Simulation summary

CH3/α-quartz SiO2(0001), geminal silanol density 9.7 nm⁻², coverage 0.70 per nm², intact by HSE06-D3//r2SCAN+rVV10 (remark: the same calculation in r2SCAN+rVV10 missed its lab check) => adsorption energy (negative if bound) -0.18 eV